Simulation summary

When the Al(Ga)–Va(Ga) pair in wurtzite GaN is calculated with DFT-HSE06 (remark: shallow levels aren't counted), the most positive stable charge state is 1 e and the lowest stable charge state q_min is -3 e.

We ran DFT-HSE06 on the As(Si)–P(C) pair in 4H-SiC (P6₃mc, #186) (remark: As_Si–P_C(+2) can rearrange into a lower defect; shallow levels aren't counted) and found that its most positive stable charge state is 2 e.